{"compound": "Si3N4", "space_group": "P63/m", "system": "β-Si3N4-type structure, in compression along [2-1-10], other stresses relaxed", "method": "DFT (r2SCAN)", "remark": "not checked against measurements; the structure may change to another form before the highest stress; the functionals may not fail in the same way", "theoretical strength as a fraction of the modulus of elasticity E": 0.159}